Simulation summary

Crystal, Space group, Method, Result
Al₂CuRh₄Sc, P4/mmm, r2SCAN, average Bader volume of Sc 9.0 Å3; average Bader volume of Rh 19.6 Å3; average Bader volume of Cu 10.7 Å3; average Bader volume of Al 6.2 Å3
Ni₆PZn, R3̄m, r2SCAN, Ni 3d PDOS per atom integrated over occupied states 8.9; EF-referenced center of mass of the occupied Ni 3d partial DOS -2.07 eV; Zn 3d PDOS per atom integrated over occupied states 10; EF-referenced center of mass of the occupied Zn 3d partial DOS -7.32 eV; P 3p PDOS per atom integrated over occupied states 3.8; EF-referenced center of mass of the occupied P 3p partial DOS -5.91 eV
Ag₂CaMg₅, Immm, r2SCAN, imaginary part of the interband dielectric function at 3 eV 4.0; imaginary part of the interband dielectric function at 5 eV 1.3
Fr3MnH6, Fm-3m, r2SCAN, average volume per atom 21.2 Å^3/atom
Hf₂Sc₂Zr₅, C2/m, r2SCAN, avg. Bader charge (Sc) 1.11 e; avg. Bader charge (Hf) -0.32 e; avg. Bader charge (Zr) -0.32 e
CuAlTeS, Cc, r2SCAN, avg. Bader charge (Cu) 0.39 e; avg. Bader charge (Al) 2.17 e; avg. Bader charge (Te) -1.13 e; avg. Bader charge (S) -1.43 e
As₄Ba₃H₂O₁₄, C2/c, r2SCAN, electric field gradient Vzz at H 2.79 ×10²¹ V/m²; H-site field-gradient asymmetry parameter 0.15; abs(CQ) for H 0.193 MHz; highest zero-field quadrupole resonance frequency of the H nuclei 0.152 MHz
Ni₅Pd, Cmmm, r2SCAN, avg. Bader charge (Ni) 0.08 e; avg. Bader charge (Pd) -0.39 e
Bi₃La₁₀Sb₃, P6̄2m, r2SCAN+rVV10, net spin moment 0.20 Bohr magnetons per atom
HfRh₄Sc₂Y, R3̄m, r2SCAN, imaginary part of the interband dielectric function at 0.5 eV 59; imaginary part of the interband dielectric function at 0.75 eV 33; imaginary part of the interband dielectric function at 1 eV 24; imaginary part of the interband dielectric function at 1.25 eV 17; imaginary part of the interband dielectric function at 1.5 eV 13; imaginary part of the interband dielectric function at 2 eV 11
DyZn3, Pnma, r2SCAN, formation energy per atom -0.41 eV/atom
Ag₂O₈Se₂U, P2₁/c, r2SCAN, effective mass of holes in the a direction 4.7 m_e; mh* along b 5.9 m_e
Ag₃Br₂F₆Ti, C2/m, r2SCAN, saturation magnetisation μ_0M_s 0.049 T; spin polarization at EF -56 %
GdN₃O₉, P2₁/c, HSE06, calculated VBM–CBM gap 5.34 eV
GeNi₂Sc, Cmcm, r2SCAN, electric field gradient Vzz at Sc -1.40 ×10²¹ V/m²; Sc-site field-gradient asymmetry parameter 0.43; abs(CQ) for Sc 7.44 MHz; highest zero-field quadrupole resonance frequency of the Sc nuclei 1.56 MHz; electric field gradient Vzz at Ni -2.20 ×10²¹ V/m²; Ni-site field-gradient asymmetry parameter 0.99
BaAg2RuF8, P2/m, r2SCAN shifted to the HSE06 gap, calculated onset–gap separation (E_onset − E_gap) 0.05 eV; photon energy at which the direct absorption coefficient reaches 10 μm⁻¹ 2.83 eV; α at 589 nm (direct transitions only) 0.00 per μm; photovoltaic efficiency limit of a 0.5 μm film from direct optical transitions 9.7 %